Computed values

* gallium(III) nitride (GaN) (#186), WZ, uniaxial strain ⊥ (11-20), laterally clamped: DFT-r2SCAN volume change at 18% tensile strain 18.0 %, volume change at 21% tensile strain 21.0 %, volume change at 24% tensile strain 24.0 %, volume change at 27% tensile strain 27.0 %, volume change at 30% tensile strain 30.0 %
* indium(III) phosphide (InP) (#216), under equibiaxial tensile strain in the (111) plane, relaxed along the normal: DFT-r2SCAN relative volume change at 12% biaxial strain 18.5 %, relative volume change at 14% biaxial strain 21.8 %, relative volume change at 16% biaxial strain 25.3 %, relative volume change at 18% biaxial strain 28.8 %, relative volume change at 20% biaxial strain 32.2 %, relative volume change at 22% biaxial strain 35.8 %
* tantalum metal (Ta) (#229), fully relaxed (123)[11-1] shear deformation: DFT-r2SCAN change in volume when sheared to 11.4% strain 0.4 %, change in volume when sheared to 12.2% strain 0.5 %, change in volume when sheared to 14% strain 0.6 %, change in volume when sheared to 17.5% strain 1.1 %, change in volume when sheared to 21% strain 1.5 %, change in volume when sheared to 23% strain 1.7 %
* zinc(II) oxide (ZnO) (#186), B4 structure, fully relaxed (pure) shear in the (10-11)[-12-10] system: DFT-r2SCAN change in volume when sheared to 21% strain -2.6 %, change in volume when sheared to 24.5% strain -3.7 %, change in volume when sheared to 26.4% strain -4.4 %, change in volume when sheared to 28% strain -5.0 %, change in volume when sheared to 28.9% strain -5.5 %, change in volume when sheared to 29.8% strain -6.0 %
* hafnium dioxide (HfO2) (#14), monoclinic baddeleyite, a < b < c, β = 100°, under negative hydrostatic pressure: DFT-r2SCAN (remark: past the peak, where the crystal may have given way) engineering volume strain ε_V at a direction-averaged linear strain of 3.2% 10.0 %
* copper (Cu) (#225), stretched along [100] with all other stress components relaxed to a constant 2 GPa hydrostatic tension, stress and strain in excess of their hydrostatic values: DFT-r2SCAN (remark: past the first instability in r2SCAN) volume change at 37.5% tensile strain 20.9 %, volume change at 40% tensile strain 22.8 %, volume change at 42.5% tensile strain 24.6 %
* germanium (Ge) (#227), under [100] uniaxial compressive stress: DFT-r2SCAN relative volume change at 0.8% compressive strain -0.4 %, relative volume change at 2% compressive strain -0.9 %, relative volume change at 4% compressive strain -1.8 %, relative volume change at 6% compressive strain -2.6 %, relative volume change at 8% compressive strain -3.3 %, relative volume change at 10% compressive strain -4.0 %
* titanium mononitride (TiN) (#225), under equibiaxial tensile strain in the (110) plane, relaxed along the normal: DFT-r2SCAN (remark: run without spin, though a magnetic state lies lower at the highest stress; past the first instability in r2SCAN) relative volume change at 22% biaxial strain 37.1 %, relative volume change at 24% biaxial strain 40.5 %, relative volume change at 26% biaxial strain 43.5 %, relative volume change at 28% biaxial strain 45.8 %
* molybdenum (Mo) (#229), [221] tensile deformation with full transverse and shear relaxation: DFT-r2SCAN volume change at 1% tensile strain 0.3 %, volume change at 2.5% tensile strain 0.9 %, volume change at 5% tensile strain 1.9 %, volume change at 7.5% tensile strain 2.9 %, volume change at 10% tensile strain 3.8 %, volume change at 12.5% tensile strain 4.7 %
* Al (Fm-3m), under a constant hydrostatic pressure of 4 GPa, in tension along [100], other stresses relaxed, stress and strain counted from the hydrostatic state: DFT-r2SCAN volume change at 15% tensile strain 7.9 %, volume change at 17.5% tensile strain 9.5 %
* niobium metal (Nb) (#229), [110] tensile deformation with full transverse and shear relaxation: DFT-r2SCAN (remark: the structure may change to another form before the highest stress; past the first instability in r2SCAN) volume change at 15% tensile strain 4.9 %, volume change at 17.5% tensile strain 6.3 %, volume change at 20% tensile strain 7.7 %, volume change at 22.5% tensile strain 9.3 %, volume change at 25% tensile strain 10.7 %, volume change at 27.5% tensile strain 12.3 %
* Fe (Im-3m), in tension along [100], other stresses relaxed: DFT-PBEsol volume change at 1% tensile strain 0.3 %, volume change at 2.5% tensile strain 0.7 %, volume change at 5% tensile strain 1.5 %, volume change at 7.5% tensile strain 2.3 %, volume change at 10% tensile strain 2.9 %, volume change at 12.5% tensile strain 3.5 %
* metallic rhodium (Rh) (#225), under equibiaxial tensile strain in the (100) plane, relaxed along the normal: DFT-r2SCAN (remark: run without spin, though a magnetic state lies lower at the highest stress; past the first instability in r2SCAN) relative volume change at 8% biaxial strain 8.0 %, relative volume change at 9.3% biaxial strain 8.8 %, relative volume change at 10% biaxial strain 9.1 %, relative volume change at 10.5% biaxial strain 9.1 %, relative volume change at 11% biaxial strain 9.0 %, relative volume change at 12% biaxial strain 8.2 %
* tantalum mononitride (TaN) (#187), WC-type crystal, kept under 2 GPa isotropic triaxial tension, [1-100] shear on (0001), cell otherwise free to relax, stress and strain net of the hydrostatic preload: DFT-r2SCAN change in volume when sheared to 15.8% strain 2.1 %, change in volume when sheared to 17.5% strain 2.5 %, change in volume when sheared to 21% strain 3.6 %
* boron nitride (BN) (#216), [100] tensile deformation with full transverse and shear relaxation: DFT-r2SCAN volume change at 1% tensile strain 0.7 %, volume change at 2.5% tensile strain 1.7 %, volume change at 5% tensile strain 3.5 %, volume change at 7.5% tensile strain 5.5 %, volume change at 10% tensile strain 7.6 %, volume change at 12.5% tensile strain 9.8 %
* Ir (Fm-3m), under a constant hydrostatic pressure of 4 GPa, in tension along [100], other stresses relaxed, stress and strain counted from the hydrostatic state: DFT-r2SCAN (remark: past the first instability in r2SCAN) volume change at 27.5% tensile strain 13.7 %, volume change at 30% tensile strain 15.1 %, volume change at 32.5% tensile strain 16.4 %